Calculated properties

* isolated slab with 6 metal-atom layers built from bulk ferroelectric Pca21 Hf0.5Zr0.5O2 in the (001) orientation, polar axis c, Hf and Zr in alternate planes, with 1 NH3 taken up on each face per 26 Å² cell, faces named by its polarization as cut: one-shot HSE06 on r²SCAN+rVV10 orbitals and geometries (remark: not checked against measurements) energy of the uncleaved crystal above the bulk monoclinic phase (space group P21/c) 66.7 meV per cation
* (111) slab in vacuum with 3 cation layers cleaved from bulk cubic ZrO2 (space group P-43m), bare, held to its symmetry: r²SCAN on r²SCAN+rVV10 geometries (remark: not checked against measurements) energy of the uncleaved crystal above the bulk monoclinic phase (space group P21/c) 112.2 meV per cation
* a free-standing (112) film of 8 cation layers cut from tetragonal (P42/nmc) HfO2, indexed on a 3.6 × 3.6 × 5.2 Å cell, with 3 × (O added as a peroxide) on each face per 36 Å² cell: LDA on r²SCAN+rVV10 geometries (remark: not checked against measurements) energy of the uncleaved crystal above the bulk monoclinic phase (space group P21/c) 114.6 meV per cation